LDA predicts that Se_{Te} (site 4 of 6) in Ge₃Bi₂Te₆ (#8) (1 in 18) (remark: doubtful: it includes the strain energy of another functional's geometry) has a substitutional energy of -0.35 eV.
r²SCAN gives a neutral Pd vacancy in Sc4Ru3Pd (P4/mmm) (32-atom cell, from the pure elements) a formation energy E_f of 2.43 eV.
mBJ gives Re_{Mg} in B1 magnesium selenide (1 in 16) a cell spin magnetic moment of 1 μ_B and a maximum spin magnetic moment on a single atom of 0.913 μ_B.
GGA-PBEsol predicts that Ag_{Mo}⁰ (site 3 of 3) in Mo₇Ag (#123) (32-atom cell, Ag-rich) has a formation energy E_f of 1.76 eV.
HSE gives Rh_{Al}⁰ (site 1 of 3) in Rh₆CuAl₅ (#12) (36-atom cell, from the pure elements) (remark: doubtful: it includes the strain energy of another functional's geometry) a formation energy E_f of 3.73 eV.
HSE predicts that Nᵢ⁰ in Zr₃Co₂In₃ (#157) (24-atom cell) has a density of states N(E) averaged over approximately E_F ± 0.4 eV of 0.314 states/eV per atom.
HSE predicts that Cᵢ⁰ in Y₆Rh₅Ga (#12) (24-atom cell, from the pure elements) (remark: doubtful: it includes the strain energy of another functional's geometry) has a formation energy E_f of 0.85 eV.
LDA predicts that In_{Mg}⁰ in Mg₃In (#194) (24-atom cell) has a density of states N(E) averaged over approximately E_F ± 0.4 eV of 0.403 states/eV per atom.
HSE predicts that a SrMg₂Ag(001) slab (#63) (12.6 Å film) (remark: doubtful: it includes the strain energy of another functional's geometry) has a surface energy γ of 0.76 J m⁻².
r²SCAN predicts that Te substituting for Bi in IrBiSe (P213) (1 in 8) has an a-axis lattice constant of 6.346 Å, an average distance from the dopant site to its 4 nearest neighbors of 2.657 Å and a change in cell volume per atom of 0.031 %.
HSEsol gives Nb_{Zr} in YZr₂Ga₉ (#123) (1 in 4) a density of states N(E) averaged over approximately E_F ± 0.4 eV of 0.348 states/eV per atom.
r²SCAN predicts that the (100) surface of BaAuZn2Si (I4mm) (8.8 Å film) has a surface energy γ of 0.83 J m⁻².
r²SCAN predicts that GeSi₇C₇Sn (#160) has an a-axis lattice constant of 3.195 Å and a lattice parameter c of 65.12 Å.
r2SCAN+SOC predicts that a LaYAgZn(110) slab (#216) (12.9 Å film) has a density of states N(E) averaged over approximately E_F ± 0.2 eV of 0.895 states/eV per atom.
HSE predicts that Ta_{V} in scheelite scandium vanadate (1 in 8) (remark: doubtful: it includes the strain energy of another functional's geometry) has a substitutional energy of -1.58 eV.
HSE predicts that Ti₃Al₇ (#12) has a computed band gap of 0.00 eV.